DFT results

Q: What does DFT-PBEsol give for the (100) surface of HfNb2N (P4/nmm) (4.9 Å film)?
A: The surface formation energy is 2.53 J m⁻².

Q: What does rev-vdW-DF2 give for the (11-20) surface of Al3BN2P2 (P3m1, trigonal) (8.2 Å slab) (remark: doubtful: it includes the strain energy of another functional's geometry)?
A: The surface formation energy is 0.74 J m⁻².

Task: estimate the PET-OMat-S (machine-learned potential) result for the (110) surface of RhNiZn2 (Fm-3m, cubic) (4.1 Å slab).
Answer: surface formation energy 1.44 J m⁻²

Q: What does PET-OMat-S (machine-learned potential) give for the (100) surface of AlBAs2 (P-4m2) (16.4 Å film)?
A: The surface formation energy is 0.68 J m⁻².

Q: What does DFT-HSE06 give for the (100) surface of Ba3Ge4 (Immm, orthorhombic) (8.5 Å slab) (remark: doubtful: it includes the strain energy of another functional's geometry)?
A: The surface formation energy is 0.41 J m⁻².

Q: What does HSEsol give for the (110) surface of CrMnAl2 (P4mm, tetragonal) (6.1 Å slab) (remark: doubtful: it includes the strain energy of another functional's geometry)?
A: The surface formation energy is 2.08 J m⁻².

Task: estimate the optPBE-vdW result for the (110) surface of VPt4Pd2 (C2/m, monoclinic) (10.5 Å slab) (remark: doubtful: it includes the strain energy of another functional's geometry).
Answer: surface formation energy 1.88 J m⁻²

Q: What does r2SCAN+SOC give for the (10-10) surface of YAlSi (P-62m, hexagonal) (18.1 Å slab)?
A: The surface formation energy is 1.23 J m⁻².

Q: What does r2SCAN+rVV10 give for the (10-10) surface of MgPb3S2Se2 (R-3m, rhombohedral) (3.6 Å slab) (remark: doubtful: it includes the strain energy of another functional's geometry)?
A: The surface formation energy is 0.57 J m⁻².

Task: estimate the DFT-HSE06 result for the (110) surface of MgHfPtPd (F-43m, cubic) (9.1 Å slab) (remark: doubtful: it includes the strain energy of another functional's geometry).
Answer: surface formation energy 1.46 J m⁻²

Task: estimate the PET-OMat-S (machine-learned potential) result for the (100) surface of NbW2Mo8 (C2/m, monoclinic) (16.8 Å slab).
Answer: surface formation energy 3.39 J m⁻²

Q: What does HSEsol give for the (10-10) surface of ZrCuAl (P-62m) (5.7 Å film) (remark: doubtful: it includes the strain energy of another functional's geometry)?
A: The surface formation energy is 2.37 J m⁻².

Q: What does MEAM (force field) give for the (100) surface of FePd3 (I4/mmm, tetragonal) (7.7 Å slab)?
A: The surface formation energy is 1.97 J m⁻².

Task: estimate the DFT-HSE06 result for the (100) surface of NaPdTl2F6 (I4/mmm, tetragonal) (5.9 Å slab) (remark: doubtful: it includes the strain energy of another functional's geometry).
Answer: surface formation energy 0.28 J m⁻²

Task: estimate the DFT-r2SCAN result for the (110) surface of HfPd5In4 (P4/mmm) (9.4 Å film).
Answer: surface formation energy 0.97 J m⁻²

Task: estimate the PET-OMat-S (machine-learned potential) result for the (010) surface of InAl3P4 (Cm, monoclinic) (3.9 Å slab).
Answer: surface formation energy 0.60 J m⁻²

Q: What does DFT-PBEsol give for the (110) surface of V5RhPt4 (P4/mmm, tetragonal) (7.6 Å slab)?
A: The surface formation energy is 3.03 J m⁻².

Task: estimate the PET-OMat-S (machine-learned potential) result for the (100) surface of RhCu3 (I4/mmm) (5.5 Å film).
Answer: surface formation energy 1.76 J m⁻²

Q: What does PET-OMat-S (machine-learned potential) give for the (100) surface of SrCa5Zn6 (Cmmm) (7.8 Å film)?
A: The surface formation energy is 0.54 J m⁻².

Task: estimate the DFT-PBEsol result for the (101) surface of Ca5Mg4Y (P4/mmm) (15.2 Å film).
Answer: surface formation energy 0.72 J m⁻²

Q: What does DFT-HSE06 give for the (110) surface of Pt2AuZn3 (P4/mmm, tetragonal) (8.0 Å slab) (remark: doubtful: it includes the strain energy of another functional's geometry)?
A: The surface formation energy is 1.42 J m⁻².

Q: What does DFT-HSE06 give for the (110) surface of MnRhCoGa (F-43m) (6.2 Å film) (remark: doubtful: it includes the strain energy of another functional's geometry)?
A: The surface formation energy is 1.61 J m⁻².

Task: estimate the DFT-PBEsol result for the (110) surface of MoSi2-type Zr2Cu (6.8 Å slab).
Answer: surface formation energy 1.92 J m⁻²

Task: estimate the GAM result for the (11-20) surface of Rh3Co4 (R-3m, rhombohedral) (6.5 Å slab) (remark: doubtful: it includes the strain energy of another functional's geometry).
Answer: surface formation energy 2.28 J m⁻²